MACE-MPA-0 (machine-learned potential) predicts that Cd2ZnS3 [No. 156] has an average volume per atom of 24 A^3/atom. rVV10 gives MnNiGe [No. 194] (all spins aligned parallel) a magnetic moment per atom of 0.9 μB/atom. DFT (r2SCAN) gives ScBr2I [No. 194] a D_calc of 4.192 g/cm3, a mean NN distance of 2.955 angstrom, an a of 3.708 angstrom, a c lattice constant of 22.07 angstrom and an average nearest-neighbor distance at the 6-coordinate Sc site of 2.704 angstrom. hybrid DFT (HSE06) predicts that weberite-type Ag2Te2O7 (remark: doubtful) has a calculated direct band gap of 0.610 eV. DFT (r2SCAN) predicts that AgIn3P2Te2 [P-4m2] has a C33 of 72.70 GPa, a C44 of 24.71 GPa, a Poisson's ratio νH in the Hill approximation of 0.325, a polycrystalline longitudinal sound velocity of 3.872 km/s, a transverse acoustic velocity vT in polycrystalline form of 1.970 km/s and an elastic Debye temperature θD of 212.5 K. DFT (PBEsol) predicts that MoCoGaC [No. 186] has a wavenumber of the lowest-lying optical phonon at the Brillouin zone centre (negative if imaginary) of 79.03 cm⁻¹. DFT-LDA predicts that θ-TaN [P-6m2] (-3.6% biaxial strain in the (10-10) plane) has a calculated Eg of 0.0 eV. In the lab, unstrained TaN (ε, hexagonal, P-62m) shows a band gap of 0 eV (a metal, no gap). HSE06+D3 gives C6FI2N3O6 [No. 5] an average volume per atom of 17 A^3/atom. TASK predicts that Cu2CdO4 [No. 88] has a calculated direct band gap of 0.619 eV. PET-OMAD-S+D3(BJ) (machine-learned potential) gives RbMg4Bi3 [P4/mmm] (remark: without LO-TO splitting) a highest phonon wavenumber at q = 0 (without LO–TO splitting) of 263 cm⁻¹. DFT (PBEsol) predicts that CePd2In [No. 225] (remark: doubtful) has a DOS within ~0.2 eV of EF of 1.852 states/eV per atom. hybrid DFT (HSE06) predicts that BaCa2MgSi2O8 [No. 164] has a calculated direct band gap of 6.601 eV. optB86b-vdW predicts that Rh3Li2 [No. 166] (remark: doubtful: it includes the strain energy of another functional's geometry) has a formation energy of 0.0 eV/atom. DFT (PBEsol) gives Mn4GaC2As [P-6m2] a DOS within ~0.2 eV of EF of 0.594 states/eV per atom, a spin polarisation of the electronic states near the Fermi level of -23.62 % and a maximum atom-resolved spin moment of 1.752 Bohr magnetons. DFT (r2SCAN) predicts that Sr3PtAl2InGe2 [No. 38] has a DOS within ~0.2 eV of EF of 0.401 states/eV per atom. DFT (r2SCAN) gives ZrSnSe2S2 [No. 81] (at 1.5 GPa) (remark: doubtful) a hole effective mass (harmonic mean over directions) of 1.114 mₑ.